PBEsol run on Ba₂Rh₂Zn (R3̄m), -0.8% biaxial strain parallel to (0001) finished: min. optical phonon freq. at Γ (imag. as negative) = 28.18 1/cm
PET-OMAD-S (machine-learned potential) run on PbS (P2₁/m) finished: min. optical phonon freq. at Γ (imag. as negative) = 31.33 1/cm
PBEsol run on LiNbO3-type ZnSnO₃ (R3c), +1.5% axial strain in the [11̄00] direction finished: min. optical phonon freq. at Γ (imag. as negative) = 107.6 1/cm
HISS run on TiRhCo₂ (I4/mmm), under 4.5 GPa finished: min. optical phonon freq. at Γ (imag. as negative) = 29.27 1/cm
MACE-MPA-0 (machine-learned potential) run on SrCaMgPAs (Cmc2₁) finished: min. optical phonon freq. at Γ (imag. as negative) = 75.90 1/cm
MACE-MPA-0 (machine-learned potential) run on ZnPt2In (Pmm2) finished: min. optical phonon freq. at Γ (imag. as negative) = 33.98 1/cm
PBEsol run on Ba₂CdTeO₆ (R3̄) finished: min. optical phonon freq. at Γ (imag. as negative) = 34.43 1/cm, mean high-frequency relative permittivity = 4.729, zero-frequency electronic refractive index (directional average) = 2.175
PBEsol run on Ca₄PbTe₅ (I4/mmm), under 1 GPa finished: min. optical phonon freq. at Γ (imag. as negative) = 26.55 1/cm
HSE06 run on SrMg2TeO6 (R-3) finished: min. optical phonon freq. at Γ (imag. as negative) = 106.1 1/cm
r2SCAN run on In₆Al₂O (Fm3̄m), cell parameters taken from Sc₆Al₂O finished: min. optical phonon freq. at Γ (imag. as negative) = -51.28 1/cm
r2SCAN run on PtNi₅ (P6̄m2) (remark: doubtful: the run may have ended in a false, metastable or unconverged electronic or spin state) finished: min. optical phonon freq. at Γ (imag. as negative) = -318.3 1/cm
r2SCAN+D3(BJ)-ATM run on Ba₂ScNaO₄ (P4/mmm) finished: min. optical phonon freq. at Γ (imag. as negative) = 73.26 1/cm
PBEsol run on Mg3ZnSi2O8 (Cm), +1% uniaxial strain along [001] finished: min. optical phonon freq. at Γ (imag. as negative) = 72.71 1/cm
PBEsol run on Ba2Zn3Si (P-6m2) finished: min. optical phonon freq. at Γ (imag. as negative) = 57.80 1/cm, phonon resistivity ρph perpendicular to c at room temperature = 33.37 micro-ohm cm, phonon-limited electrical resistivity ρc at room temperature = 94.70 micro-ohm cm, total EPC strength λ = 0.464, mean free path le of conduction electrons at room temperature = 5.133 nm
r2SCAN run on SrMgPtGe₂ (I4̄m2), +0.75% biaxial strain parallel to (001) finished: min. optical phonon freq. at Γ (imag. as negative) = 68.36 1/cm
PBEsol+D3 run on RbNaTe (P4/nmm) finished: min. optical phonon freq. at Γ (imag. as negative) = 50.32 1/cm
rigid-ion Morse (force field) run on ZrSnO₄ (Cmmm), under 2 GPa finished: min. optical phonon freq. at Γ (imag. as negative) = 150.8 1/cm
SevenNet-l3i5 (machine-learned potential) run on LiZn₂GaSe₄ (I4̄2m) finished: min. optical phonon freq. at Γ (imag. as negative) = 66.10 1/cm
PET-MAD-S 1.6 (machine-learned potential) run on GeSn6C (P3m1), +2.4% biaxial strain in the (0001) plane finished: min. optical phonon freq. at Γ (imag. as negative) = 28.28 1/cm
PBEsol run on Ac₂YTl₃Te₆ (C2/m), -1% biaxial strain parallel to (010) finished: min. optical phonon freq. at Γ (imag. as negative) = 32.81 1/cm
HSE06 run on RaSrF₂ (R3̄m) finished: min. optical phonon freq. at Γ (imag. as negative) = 67.71 1/cm
HSE06 run on chalcopyrite AgInSe₂, (110) plane strained biaxially by +1.5%, remaining dimensions unchanged finished: min. optical phonon freq. at Γ (imag. as negative) = 33.84 1/cm
PET-OMat-S (machine-learned potential) run on Hg2SnGeP4 (I-4), on the lattice of Hg2SnSiP4 finished: min. optical phonon freq. at Γ (imag. as negative) = 34.21 1/cm
PET-OMat-S (machine-learned potential) run on VTiB₂ (Amm2), under 10 GPa finished: min. optical phonon freq. at Γ (imag. as negative) = 313.9 1/cm
PET-MAD-S 1.6 (machine-learned potential) run on BSi₂P (I4̄2d) finished: min. optical phonon freq. at Γ (imag. as negative) = 213.2 1/cm
HSE06 run on Co₂AlSi₂ (P3̄m1) finished: min. optical phonon freq. at Γ (imag. as negative) = 233.9 1/cm
r2SCAN run on Pt₃Zn₂Al (Cmmm) finished: min. optical phonon freq. at Γ (imag. as negative) = -45.53 1/cm
r2SCAN run on Mg₂LaZn₂ (I4/mmm), -1% biaxial strain parallel to (110) finished: min. optical phonon freq. at Γ (imag. as negative) = 96.98 1/cm
PBEsol run on T′-La₂CuO₄ (I4/mmm), -0.75% biaxial strain parallel to (100) finished: min. optical phonon freq. at Γ (imag. as negative) = 124.6 1/cm
PBEsol run on Ba2TlSbO6 (I4/m), at 4 GPa finished: min. optical phonon freq. at Γ (imag. as negative) = 46.27 1/cm
PBEsol run on TaNbMo₆ (P4/mmm), -1% biaxial strain parallel to (100) finished: min. optical phonon freq. at Γ (imag. as negative) = 133.1 1/cm
Stillinger-Weber (force field) run on CdZn₃S₃Se (R3m), shear strain of +3% between the [0001] and [112̄0] directions finished: min. optical phonon freq. at Γ (imag. as negative) = 58.43 1/cm